First-principles data

| Crystal | Case | Method | Remark | Result |
|---|---|---|---|---|
| amorphous In-Zn oxide (In:Zn = 1:1) | O atom (bonded to 4 In; 3.38 Å from the defect) at an O vacancy holding two H (charge +2; as one H on metal and a hydroxyl; the missing O was bonded to 3 In and 1 Zn; nearest metals Zn at 1.9 Å, In at 2.2 Å, In at 2.2 Å, In at 2.7 Å and Zn at 3.3 Å) | LAK on r2SCAN geometries | such values missed their lab check; a learned potential made the glass; the structure isn't a minimum in HSE06 | quadrupole coupling C_Q of ¹⁷O -0.70 MHz |
| the reaction CHCHCHCHCH* → CHCHCCHCH* + H* on Al-terminated θ-CuAl2(001) | - | harmonic transition-state theory on r2SCAN+rVV10//rev-vdW-DF2 | the same calculation in rev-vdW-DF2 missed its lab check on barriers | log10 of the forward rate constant in s⁻¹ (200 °C) 3.8; log10 of the forward rate constant in s⁻¹ (300 °C) 5.5; log10 of the forward rate constant in s⁻¹ (400 °C) 6.7; log10 of the backward rate constant in s⁻¹ (300 °C, per site at unit coverages) 5.7 |